Within RPBE//r2SCAN+rVV10, the reaction GeH4(g) → GeH3* + H* (dissociative adsorption) at the two atoms of one dimer (bare Si and bare Si) on clean Si(001)-(2×1) surface, εxx = εyy = −3.0% (2.22 nm² simulation cell) (remark: r2SCAN+rVV10 missed its lab check on barriers) is found to have a ΔE‡ (from the adsorbed state) of 0.42 eV, an ETS − E(separated reactants) of 0.39 eV and an activation energy for the back reaction of 2.10 eV.

Within rev-vdW-DF2//r2SCAN+rVV10, the reaction NH2* + FC6H4NH2 → C6H5FN* + NH3 on amorphous Si3N4 with 4.3 NH2 and 4.3 NH per nm² (1.16 nm² cell) (remark: r2SCAN+rVV10 missed its lab check on barriers; its edge-sharing tetrahedra may be unusually reactive; one patch of a glass that a learned potential made; the adsorbed and transition states count from slightly different forms of the surface; the slab has a lower form) is found to have a barrier height measured from the adsorbed state of 1.71 eV.

Within optB88-vdW//r2SCAN+rVV10, the reaction toluidine → C7H8N* + H* (by N-H scission, with the H going to the surface's N; toluidine = p-toluidine) on clean TiN(100) surface (1.16 nm² periodic slab model) (remark: r2SCAN+rVV10 missed its lab check on barriers) is found to have a barrier height measured from the adsorbed state of 0.97 eV and an energy of the transition state with respect to the separated reactants of -0.51 eV.

The ligand transfer F* + Hacac → acac* + HF, which hands acac to the added Zr atom (originally bonded to 6 F) on (100) surface of β-ZrF4 with one ZrF4 unit added (in-plane supercell area: 1.54 nm2) was studied in HSE06-D3(BJ)//r2SCAN+rVV10 (remark: r2SCAN+rVV10 missed its lab check on barriers; a higher saddle may lie on the way; a lower path may exist; a surface atom is also pulled from its site; the barrier may be largely the molecule's release from another site; the saddle may be that of another motion), where its barrier height measured from the adsorbed state equals 0.46 eV, its ETS − E_separated reactants equals -1.03 eV, its Ea,rev (from the adsorbed products) equals 0.31 eV and its overall energy barrier, desorption included (largest energy rise from any state to any later state) equals 0.74 eV.